DFT results

HfTi2Cr2N5 in R3m, R3m order with 30% unlike pairs by PBEsol+DMFT (remark: not the ground state) -> max. long-lived d moment (PM state) 2.370 μB, instantaneous d-shell moment (maximum over sites) 2.736 μB
Ti2Mo5Co in Pmmm, +3% uniaxial strain along [100], other dimensions held by HSEsol -> near-Fermi-level density of states (DOS, window half-width ≈ 0.2 eV) 0.561 states/eV per atom, spin polarization near the Fermi level 20.25 %, maximum local spin moment 1.831 μB
Nb<sub>4</sub>Ga<sub>3</sub> intermetallic in P6/mmm by RPA@r²SCAN (remark: doubtful: it includes the strain energy of another functional's geometry) -> ΔE<sub>f</sub> -0.30 eV/atom
Sb2Se2Te in R3m by DFT-LDA -> ΔE<sub>f</sub> -0.24 eV/atom
BaB<sub>2</sub>F<sub>8</sub> in P-3m1, on the lattice of SrB2F8 by DD-r²SCANH -> computed E<sub>g</sub> (direct) 14.40 eV
La<sub>2</sub>PbI<sub>2</sub> (lanthanum lead iodide) in R-3m by r²SCAN+D3(BJ) -> ΔE<sub>f</sub> -1.55 eV/atom
Ti<sub>2</sub>Co<sub>3</sub>Ni<sub>2</sub>Al<sub>3</sub> intermetallic in P4mm by DFT (PBEsol) -> cell parameter a 2.835 Å, unit-cell edge length c 14.91 Å, density 6.526 g/cm³, average nearest-neighbour interatomic distance 2.483 Å, distance from nickel to the closest atom in its first coordination shell 2.471 Å, longest Ni bond length in the first coordination shell 2.886 Å
GeSnO<sub>2</sub>I<sub>2</sub> in P4mm, on the lattice of GeSnO2Br2 by DFT (r2SCAN) -> near-Fermi-level density of states (DOS, window half-width ≈ 0.2 eV) 0.476 states/eV per atom